Simulation summary

We ran r²SCAN+rVV10 on a surface O atom (bonded to H and 2 Hf, and to Hf of the adsorbate; 0.2 Å above the adsorbate-free surface's top heavy atom) beside the adsorbed product of the step O-HfCl3* + H2O → O-HfCl2(OH)* + HCl (earlier: HfCl4 binds at O-H and loses Cl as HCl) on hydroxylated monoclinic HfO₂(001) surface (7.6 bridging OH/nm²) (adsorbed at a surface density of 0.95 × 10¹⁴ per cm²) (remark: the product may have lower forms) and found that its d(O–H) is 0.97 Å, its shortest O-Hf bond distance is 2.20 Å, its O-Hf bond length (max) is 2.46 Å and its oxygen–hafnium bond distance to the adsorbate is 2.14 Å. We ran r²SCAN+rVV10 on a surface O atom (bonded to H and In, and to In of the adsorbate; 0.8 Å above the adsorbate-free surface's top heavy atom) beside the adsorbed product of the step O-InMe2* + H2O2 → O-InMe(OMe)* + H2O (earlier: InMe3 binds at O-H and loses Me as CH4) on bixbyite (Ia-3) In₂O₃ with a hydroxylated (111) face carrying bridging OH at an areal density of 3.4 nm⁻² (adsorbed at a surface density of 0.56 × 10¹⁴ per cm²) (remark: the product may have lower forms) and found that its d(O–H) is 0.96 Å, its d(O–In) is 2.20 Å and its oxygen–indium bond distance to the adsorbate is 2.15 Å. We ran r²SCAN+rVV10 on a surface O atom (bonded to H and Si, and to Zn of the adsorbate; donating an H bond to O; 1.2 Å below the adsorbate-free surface's top heavy atom) beside the adsorbed product of the step O-H* + O-ZnMe* → (O)2Zn* + CH4 (earlier: ZnMe2 binds at O-H and loses Me as CH4) on amorphous SiO₂ with a surface OH density of 4.1 nm⁻² (adsorbed at a surface density of 0.69 × 10¹⁴ per cm²) (remark: one small patch, and a learned potential made the glass; the surface is metastable, as it has a lower form; the product may have lower forms) and found that its d(O–H) is 0.99 Å, its d(O–Si) is 1.65 Å, its oxygen–zinc bond distance to the adsorbate is 2.25 Å and its H-bond distance between its own H and the accepting O atom is 1.60 Å. When an O atom (bonded to H and C, and to Pt of the surface) of intact adsorbed MeOH on bare (111)-oriented platinum surface (adsorbed at a surface density of 0.94 × 10¹⁴ per cm²) is calculated with r²SCAN+rVV10, the d(O–H) is 0.97 Å, the d(O–C) is 1.44 Å, the adsorbate–surface O–Pt bond length is 2.27 Å and the height along the surface normal, measured from the adsorbate-free slab's topmost heavy atom is 2.3 Å. When a surface O atom (bonded to H and 2 La, and to Al of the adsorbate; donating an H bond to O; 0.2 Å above the adsorbate-free surface's top heavy atom) beside the adsorbed product of the step O-H* + AlMe2Cl → O-AlMeCl* + CH4 on La₂O₃(0001) (hexagonal, hydroxylated, 10.0 OH/nm²) (adsorbed at a surface density of 0.83 × 10¹⁴ per cm²) is calculated with r²SCAN+rVV10 (remark: one of several forms of this termination; the surface is metastable, as it has a lower form; the product may have lower forms), the d(O–H) is 0.98 Å, the shortest O-La bond distance is 2.60 Å, the O-La bond length (max) is 2.83 Å, the oxygen–aluminum bond distance to the adsorbate is 1.79 Å and the H-bond distance between its own H and the accepting O atom is 1.86 Å. When a surface O atom (bonded to H and 2 Zn; 0.2 Å above the adsorbate-free surface's top heavy atom; one of 2 alike) beside intact adsorbed pyridine on hydroxylated wurtzite ZnO(0001) surface with 5.6 OH per nm² in bridge sites (adsorbed at a surface density of 0.92 × 10¹⁴ per cm²) is calculated with r²SCAN+rVV10 (remark: the slab has an unscreened polarization field; a bond of the surface opens), the d(O–H) is 0.96 Å, the shortest O-Zn bond distance is 2.02 Å and the O-Zn bond length (max) is 2.06 Å. We ran r²SCAN+rVV10 on a surface O atom (bonded to H and Zr, and to Si of the adsorbate; 0.9 Å above the adsorbate-free surface's top heavy atom) beside intact adsorbed SiCl4 on hydroxylated monoclinic ZrO2(-111), with 4.5 bridging OH per nm² (coverage 0.75 per nm²) (remark: partly dissociated, with a bond stretched by over 18%; a bond of the surface opens) and found that its d(O–H) is 0.96 Å, its d(O–Zr) is 2.21 Å and its oxygen–silicon bond distance to the adsorbate is 1.75 Å. When a surface O atom (bonded to H and Ti, and to Ti of the adsorbate; donating an H bond to O; 0.3 Å above the adsorbate-free surface's top heavy atom) beside the adsorbed product of the step O-Ti(OtBu)3* + H2O → O-Ti(OH)(OtBu)2* + tBuOH (earlier: Ti(OtBu)4 binds at O-H and loses OtBu as tBuOH) on hydroxylated anatase TiO₂(001) at a terminal OH coverage of 4.7 nm⁻² (adsorbed at a surface density of 0.78 × 10¹⁴ per cm²) is calculated with r²SCAN+rVV10 (remark: the real surface's full reconstruction is left out; the product may have lower forms), the d(O–H) is 0.98 Å, the d(O–Ti) is 2.04 Å, the oxygen–titanium bond distance to the adsorbate is 1.96 Å and the H-bond distance between its own H and the accepting O atom is 1.89 Å.